r2SCAN on r2SCAN+rVV10 geometries gives a freestanding (100)-oriented Hf0.5Zr0.5O2 thin film 6 cation layers thick, cut from the ferroelectric orthorhombic Pca2_1 phase (polar axis c, Hf and Zr in alternate planes, with 4 H2O taken up on each face per 26 Å² cell) (remark: not checked against measurements) an E_form from bulk monoclinic P21/c and free molecular H2O at 0 K of -204.6 meV per cation and an energy of the parent bulk crystal relative to the bulk monoclinic (P21/c) phase of 54.6 meV per cation.

r2SCAN on r2SCAN+rVV10 geometries predicts that a freestanding (-111)-oriented monoclinic ZrO2 (P21/c) thin film with a thickness of 2 cation layers (with 4 H2O taken up on each face per 44 Å² cell) (remark: not checked against measurements) has an E_form from bulk monoclinic P21/c and free molecular H2O at 0 K of -286.3 meV per cation.

r2SCAN on r2SCAN+rVV10 geometries gives a freestanding (100)-oriented HfO2 thin film 6 cation layers thick, cut from the ferroelectric orthorhombic Pca2_1 phase (polar axis c, with 2 H2O taken up on each face per 25 Å² cell) (remark: not checked against measurements) an E_form from bulk monoclinic P21/c and free molecular H2O at 0 K of 35.4 meV per cation and an energy of the parent bulk crystal relative to the bulk monoclinic (P21/c) phase of 61.7 meV per cation.